Computed values

compound & symmetry & case & functional & result & lab value \\
\hline
GeO2 & I41/amd & - & DFT (PBEsol) & crystallographic density D_x 5.508 g/cc; mean NN distance 1.878 Å; a 3.722 Å; cell length c 9.106 Å; ⟨d⟩ from the Ge site to its 6 NNs 1.895 Å & GeO2 (rutile, P42/mnm): density = 6.286 g/cm³ (293 K, X-ray) \\
B2 AlCo & Pm-3m & - & DFT (PBEsol) & crystallographic density D_x 6.344 g/cc; mean NN distance 2.444 Å; a 2.823 Å; ⟨d⟩ from the Co site to its 12 NNs 2.570 Å & density = 6.14 g/cm³ (B2, from lattice parameters), a = 2.86 Å (CsCl type) \\
B1 RbI & - & - & DFT (PBEsol) & crystallographic density D_x 3.626 g/cc; mean NN distance 3.650 Å; a 7.300 Å; ⟨d⟩ from the I site to its 6 NNs 3.650 Å & density = 3.48 g/cm³, a = 7.34 Å \\
hcp Li & P63/mmc & - & DFT (PBEsol) & crystallographic density D_x 0.574 g/cc; mean NN distance 3.026 Å; a 3.026 Å; cell length c 5.066 Å; ⟨d⟩ from the Li site to its 12 NNs 3.052 Å & density = 0.544 g/cm³ (hcp, 78 K, X-ray diffraction), a = 3.111 Å (hexagonal) \\
NaTl-type ZnLi & - & - & DFT (PBEsol) & crystallographic density D_x 4.318 g/cc; mean NN distance 2.624 Å; a 6.059 Å; average nearest-neighbor distance around Zn (CN = 8) 2.624 Å & a = 6.222 Å (NaTl type (B32)) \\
beta-cristobalite-like CO2 & - & - & DFT (PBEsol) & crystallographic density D_x 3.188 g/cc; mean NN distance 1.396 Å; a 3.927 Å; cell length c 5.945 Å; ⟨d⟩ from the C site to its 4 NNs 1.396 Å & CO2 (solid, Pa-3): density = 1.562 g/cm³ (194.65 K, dry ice) \\
ZrTiN2 & P4/mmm & - & DFT (PBEsol) & crystallographic density D_x 6.479 g/cc; mean NN distance 2.200 Å; average nearest-neighbor distance around Ti (CN = 6) 2.204 Å; average nearest-neighbor distance around Zr (CN = 6) 2.204 Å & - \\
zinc-blende Si0.5Ge0.5 & - & -1% biaxial strain in the (001) plane & DFT (PBEsol) & crystallographic density D_x 3.988 g/cc; mean NN distance 2.388 Å; minimum first-shell distance around Ge 2.388 Å; longest Ge–neighbour distance in the first coordination sphere 2.388 Å; out-of-plane strain normal to (001) 0.756 % & - \\
Li8SO3 & Pm-3m & - & DFT (PBEsol) & crystallographic density D_x 1.927 g/cc; mean NN distance 2.092 Å; a 4.888 Å; average nearest-neighbor distance around O (CN = 8) 2.079 Å; average nearest-neighbor distance around S (CN = 8) 2.240 Å & - \\
hexagonal close-packed Na & - & - & DFT (PBEsol) & crystallographic density D_x 1.049 g/cc; mean NN distance 3.685 Å; a 3.685 Å; cell length c 6.192 Å; shortest Na nearest-neighbor distance 3.685 Å & density = 1.009 g/cm³ (hcp, 5 K, X-ray), a = 3.767, c = 6.154 Å (hcp A3, below 51 K) \\
YCu & Pm-3m & - & DFT (PBEsol) & crystallographic density D_x 6.303 g/cc; mean NN distance 2.966 Å; a 3.425 Å; ⟨d⟩ from the Cu site to its 8 NNs 2.966 Å & a = 3.477 Å (CsCl type) \\
LiRbSe & P4/nmm & - & DFT (PBEsol) & crystallographic density D_x 3.679 g/cc; mean NN distance 2.899 Å; a 4.562 Å; cell length c 7.435 Å; ⟨d⟩ from the Se site to its 4 NNs 2.650 Å & - \\